Computed values

GGA-PBE gives Pd (Fm-3m) a DOS near E_F (about ±0.2 eV) of 2.119 states/eV per atom and a Fermi velocity averaged over the Fermi surface of 2.940 10⁵ m/s.
GGA-PBEsol predicts that GeIn2S2Te2 (I-4m2) has a DOS near E_F (about ±0.2 eV) of 0.261 states/eV per atom.
PW91 gives AgAu5AlSn (R3m) a DOS near E_F (about ±0.2 eV) of 0.290 states/eV per atom.
rev-vdW-DF2 predicts that BeSiAs2 (P-6m2) has a DOS near E_F (about ±0.2 eV) of 0.499 states/eV per atom and a Fermi velocity averaged over the Fermi surface of 6.806 10⁵ m/s.
revPBE predicts that B2 NiAl has a DOS near E_F (about ±0.2 eV) of 0.434 states/eV per atom, a Fermi velocity averaged over the Fermi surface of 6.804 10⁵ m/s and a total energy with respect to the Amm2 structure of -190.3 meV per atom.
GGA-PBEsol gives a nanosheet of FeCoTe2 (biaxial strain ε_∥ = +0.75%) (remark: doubtful) a DOS near E_F (about ±0.2 eV) of 0.640 states/eV per atom, a strain energy per atom of 0.737 meV per atom and a mean in-plane 2D stress (positive = tensile) of 0.452 N/m.
GGA-PBE gives WMoO6 (P4/mmm) (at 2.5 GPa) (remark: doubtful) a DOS near E_F (about ±0.2 eV) of 0.064 states/eV per atom.
optB86b-vdW predicts that GeTaCSn (R3m) has a DOS near E_F (about ±0.2 eV) of 0.434 states/eV per atom and a Fermi velocity averaged over the Fermi surface of 6.369 10⁵ m/s.
GGA-PBEsol gives MnPd2Ni (Pmm2) (+5.4% shear strain between [100] and [010]) a DOS near E_F (about ±0.2 eV) of 1.183 states/eV per atom, a Fermi velocity averaged over the Fermi surface of 2.296 10⁵ m/s, a maximum site-projected spin moment of 3.482 Bohr magnetons, a strain energy per atom of 12.44 meV per atom and a shear component of the stress tensor of 5.563 GPa.
GGA-PBEsol predicts that Pb2SnGe (P-4m2) (-3% uniaxial strain along [110], other dimensions held) has a DOS near E_F (about ±0.2 eV) of 0.189 states/eV per atom, a Fermi velocity averaged over the Fermi surface of 6.974 10⁵ m/s, a strain energy per atom of 5.295 meV per atom and an axial stress under uniaxial loading (tensile positive) of -1.581 GPa.
PBE+D3(BJ) gives a nanosheet of In6WSSe4 a DOS near E_F (about ±0.2 eV) of 0.458 states/eV per atom.
GGA-PBEsol predicts that antiperovskite La3AlN has a DOS near E_F (about ±0.2 eV) of 0.534 states/eV per atom.
GGA-PBEsol predicts that MnCo3PbGa3 (R3) (+2% equibiaxial strain in (0001)) has a DOS near E_F (about ±0.2 eV) of 0.523 states/eV per atom, a spin polarization near E_F of -21.48 %, a maximum site-projected spin moment of 3.059 Bohr magnetons, a strain energy per atom of 3.800 meV per atom and an average in-plane stress (σ_xx + σ_yy)/2 (tensile > 0) of 1.649 GPa.
r²SCAN predicts that LaSbFe2O6 (R32) has a DOS near E_F (about ±0.2 eV) of 0.343 states/eV per atom, a spin polarization near E_F of -34.29 % and a maximum site-projected spin moment of 3.785 Bohr magnetons.
LDA predicts that GaB3As2Sb2 (P3m1) has a DOS near E_F (about ±0.2 eV) of 0.040 states/eV per atom.
PBE+D3(BJ) gives InSb3SeTe5 (Cm) (lattice parameters set to BiSb3SeTe5 values) (remark: doubtful) a DOS near E_F (about ±0.2 eV) of 0.249 states/eV per atom.
GGA-PBEsol predicts that Ni2GeSi (Pmn21) (-1% biaxial strain in the (010) plane) has a DOS near E_F (about ±0.2 eV) of 0.258 states/eV per atom, a strain energy per atom of 2.147 meV per atom and an average in-plane stress (σ_xx + σ_yy)/2 (tensile > 0) of -2.506 GPa.
GFN1-xTB (tight binding) gives SnSi4C2Ge3 (Cm) (uniaxial [001] strain of +2%) a DOS near E_F (about ±0.2 eV) of 0.158 states/eV per atom, a strain energy per atom of 3.867 meV per atom and an axial stress under uniaxial loading (tensile positive) of 3.465 GPa.
GGA-PBE predicts that CdPbO2 (P4/mmm) has a DOS near E_F (about ±0.2 eV) of 0.095 states/eV per atom.
GGA-PBEsol predicts that PtNi3Ge2Si2 (Pm) has a DOS near E_F (about ±0.2 eV) of 0.295 states/eV per atom.
GGA-PBE gives WAg (Pm-3m) a DOS near E_F (about ±0.2 eV) of 1.276 states/eV per atom and a Fermi velocity averaged over the Fermi surface of 3.716 10⁵ m/s.
GGA-PBEsol gives Sr2HfTaO6 (C2/m) a DOS near E_F (about ±0.2 eV) of 0.212 states/eV per atom.
vdW-DF gives Ge3C (P-4m2) (remark: doubtful) a DOS near E_F (about ±0.2 eV) of 0.103 states/eV per atom.
BLYP predicts that TiPdPt2Si3Ge (Pm) (uniaxial [001] strain of -0.75%) has a DOS near E_F (about ±0.2 eV) of 0.499 states/eV per atom.